| formula | case | method | W 5d contribution to the hole orbital after ionisation without geometry relaxation [%] | W 6s contribution to the hole orbital after ionisation without geometry relaxation [%] | O 2p contribution to the hole orbital after ionisation without geometry relaxation [%] | r_rms of the orbital vacated on vertical ionisation [Å] |
|---|---|---|---|---|---|---|
| gaseous W(OH)4 | name: tetrahydroxotungsten | ωB97M-V//ωB97X-D3(BJ) | 69 | 24 | 6 | 1.4 |